ZrCl, sheet by HSE06 => work function φ 4.41 eV